DFT results

Q: What does harmonic transition-state theory on RPBE//rev-vdW-DF2 give for the reaction Mo(EtCp)* + H* → Mo* + EtCpH* on Mo(110) (EtCpH: 1-ethylcyclopentadiene) (remark: the saddle is only one stage's, and another may be higher; DFT didn't follow the whole path)?
A: The log10 of the site-normalized forward rate constant in s⁻¹ at unit coverages, 200 °C is -6.4, the log10 of the site-normalized forward rate constant in s⁻¹ at unit coverages, 300 °C is -3.0, the log10 of the site-normalized forward rate constant in s⁻¹ at unit coverages, 400 °C is -0.7 and the base-10 logarithm of the per-site reverse rate constant in s⁻¹ at 300 °C and unit coverages is 2.7.

Q: What does harmonic transition-state theory on RPBE//rev-vdW-DF2 give for the H-transfer step from adsorbed CHC(O)CHCO to the Ru(101̄1) surface, CHC(O)CHCO* → CC(O)CHCO* + H*?
A: The log10 of the forward rate coefficient in s⁻¹ at 200 °C is 8.3, the log10 of the forward rate coefficient in s⁻¹ at 300 °C is 9.2, the log10 of the forward rate coefficient in s⁻¹ at 400 °C is 9.9 and the base-10 logarithm of the per-site reverse rate constant in s⁻¹ at 300 °C and unit coverages is 5.7.